First-principles data

| compound | space group | case | method | remark | result |
|---|---|---|---|---|---|
| MoW₂Si₆ | C222, No. 21 | - | HSE06 | - | calculated band gap 0.37 eV |
| ordered Bi₂Te₀.₂₅Se₀.₇₅ | P3m1, No. 156 | point defect Sb(Bi) (site 6 of 8), 1 in 32 | PET-OMat-S (machine-learned potential) | doubtful: it includes the strain energy of another functional's geometry | substitution energy -0.07 eV |
| galena (PbS) | Fm-3m | (110) surface, 16.7 Å film | PBE | doubtful: it includes the strain energy of another functional's geometry | surface energy 0.41 J/m² |
| titanium disulfide | P3̄m1, No. 164 | neutral point defect Hᵢ, 27-atom cell | GFN1-xTB (tight binding) | doubtful: it relaxed to a cell whose proportions differ from the given one's by over 8% | density of states within about 0.4 eV of the Fermi level 0.555 states/eV per atom |
| Ni₂Pt | P2₁/m, No. 11 | (0 1 0)-oriented surface, 5.3 Å film | PBEsol | - | density of states within about 0.2 eV of the Fermi level 1.914 states/eV per atom; spin polarisation near the Fermi level -78.02 %; largest spin moment on one atom 0.862 μB |
| ordered Mg₀.₅Zn₀.₅Sn₂O₅ | Amm2, No. 38 | - | PBEsol | - | bulk modulus 146 GPa |
| ilmenite-type magnesium metastannate | - | (112̄0)-oriented surface, 7.9 Å film | r2SCAN+D3(BJ) | - | ionization energy 7.05 eV |
| ordered W₀.₅Mo₀.₅P₁.₅As₀.₅ | Cm, No. 8 | neutral point defect V(As), 36-atom cell, from the pure elements | r2SCAN | doubtful: it includes the strain energy of another functional's geometry | formation energy 1.54 eV |